{"compound": "amorphous SiO₂ film on amorphous InGaZnO₄", "system": "O atom (bonded to 1 Si at 1.62 Å and 1 In at 2.09 Å with an angle of 125°; 0.8 Å into the amorphous InGaZnO4 from the interface) in a stack", "method": "DFT-HSE06", "remark": "one small model of the interface", "ground-state O partial charge from intrinsic atomic orbitals [e]": -0.89}
{"compound": "amorphous Al2O3 on amorphous InGaZn4O7", "system": "O atom (bonded to 1 Al at 1.78 Å, 1 Ga at 1.84 Å and 1 Zn at 2.03 Å; 3.4 Å from the defect's centre; 1.2 Å into the amorphous InGaZn4O7 from the interface) at an O vacancy with added NH (charge 0; at the interface) in a stack", "method": "DFT-HSE06", "remark": "one small model of the interface; includes a wider rearrangement of the stack; atoms move off their sites", "ground-state O partial charge from intrinsic atomic orbitals [e]": -0.96}